| Compound | Case | Method | Remark | Result |
|---|---|---|---|---|
| am-InGaZnO₄ | Zn atom (bonded to 4 O; 3.43 Å from the defect) at an O vacancy (charge 0; the missing O was bonded to 3 In and 1 Ga; nearest metals In at 1.8 Å, In at 2.0 Å, In at 2.2 Å, Ga at 2.4 Å and Ga at 3.3 Å) | HSE06 on r2SCAN geometries | such values missed their lab check; a learned potential made the glass | QCC C_Q for Zn-67 -22.3 MHz |
| amorphous Ga-Zn mixed oxide with a molar Ga-to-Zn ratio of 1:2 | Zn atom (bonded to 4 O; 2.70 Å from the defect) at interstitial H (charge -1; as a hydroxyl; nearest metals Zn at 2.5 Å, Zn at 2.7 Å, Zn at 2.8 Å, Ga at 2.9 Å and Ga at 3.0 Å) | DFT (r2SCAN) | such values missed their lab check; a learned potential made the glass; it may ionize in a larger cell; metals trap two of the electrons, and in HSE06 such forms are almost never as stable as charge +1 | QCC C_Q for Zn-67 13.6 MHz; asymmetry ηQ of the quadrupole coupling tensor 0.57 |